First-principles data

A neutral tantalum antisite on the tungsten site in HfTaW2Si2 in Fmm2 (cell size N_atoms = 36) was studied in r2SCAN+SOC, where its N(E) within ~0.4 eV of E_F equals 0.585 states/eV per atom.